Calculated properties

NbCo6Cu5 [Cmmm], on the lattice of NbCo6Al5; r²SCAN; net magnetic moment μ 0.79 μ_B/atom
rhombohedral Co$_3$IrPt [No. 160]; LDA; net magnetic moment μ 1.04 μ_B/atom
tetragonal CdCoMnSi [No. 99]; LDA; net magnetic moment μ 0.61 μ_B/atom
tetragonal MoO$_8$Ti$_2$Zr [No. 89], at 4.5 gigapascals; HSE06; net magnetic moment μ 0.17 μ_B/atom
Mn3Sn2Se2 [R-3m], spins ferromagnetic; WC; net magnetic moment μ 0.79 μ_B/atom
cubic Fe$_6$PdPt [No. 225], +1% axial strain in the [001] direction; WC; net magnetic moment μ 2.08 μ_B/atom
trigonal H$_6$LiMnRb$_2$ [No. 164]; CAM-B3LYP; net magnetic moment μ 0.20 μ_B/atom
RuAgF6 [P-31c]; LDA; net magnetic moment μ 0.38 μ_B/atom
monoclinic PtS$_6$TiV [No. 8], under biaxial strain of -1% in the (010) plane; r2SCAN+D3(BJ); net magnetic moment μ 0.11 μ_B/atom
KNp2Te6 [Immm], +3% biaxial strain in the (001) plane; r²SCAN; net magnetic moment μ 0.78 μ_B/atom
tetragonal CrMoN$_2$ [No. 123], at 3 gigapascals; PBEsol; net magnetic moment μ 0.46 μ_B/atom
Hf2CoAl3 [P63/mmc]; r2SCAN+SOC; net magnetic moment μ 0.28 μ_B/atom
orthorhombic Co$_3$Fe [No. 59], at 7.5 gigapascals; PBEsol; net magnetic moment μ 0.95 μ_B/atom
hcp cobalt, ↑↑ spin arrangement; SOGGA; net magnetic moment μ 1.53 μ_B/atom [observed: Co (hexagonal, P63/mmc): saturation moment per atom 1.71 μB (low temperature)]
Li2MnCl4 [I-42m], +1.6% biaxial strain in the (001) plane; PBEsol; net magnetic moment μ 0.71 μ_B/atom
rhombohedral CdFe$_3$O$_4$ [No. 166]; PBEsol; net magnetic moment μ 0.00 μ_B/atom
hexagonal Al$_3$BCo$_6$Y$_2$ [No. 187], -1% axial strain in the [0001] direction; HSE06 (remark: doubtful); net magnetic moment μ 0.71 μ_B/atom
rhombohedral O$_{12}$RuY$_6$ [No. 148]; LAK; net magnetic moment μ 0.11 μ_B/atom
D019 WCo3 [P63/mmc], -2.4% biaxial strain in the (0001) plane; MS-PBEl; net magnetic moment μ 0.35 μ_B/atom
trigonal F$_6$Mn$_2$Pb [No. 162], ferromagnetic; LAK; net magnetic moment μ 1.11 μ_B/atom
MnZnB [Cmmm]; r2SCAN+rVV10; net magnetic moment μ 0.42 μ_B/atom
tetragonal FeMn$_2$Si [No. 123]; LDA; net magnetic moment μ 1.33 μ_B/atom
rhombohedral CoCr$_2$Se$_6$Ti [No. 146]; MS0; net magnetic moment μ 0.50 μ_B/atom
B20 MnSi [P213]; LDA; net magnetic moment μ 0.37 μ_B/atom [observed: saturation moment per atom 0.2 μB (below Curie temperature)]